Calculated properties

crystal	symmetry	theory	result
Eu2In6Cd	P-3m1	r²SCAN	polycrystalline transverse sound velocity 1.506 km s⁻¹; Debye temperature from elastic wave velocities 168.0 K
Ga4TeSe3	Cm	rev-vdW-DF2	hole conductivity effective mass (directional harmonic mean) 0.181 m_0; total-energy difference E − E(ordered Pm) -1.956 meV per atom